Simulation summary

We ran DFT-LDA on Zr2H3S2 [#160] and found that its spin-fluctuation repulsion parameter μₛ is 0.28.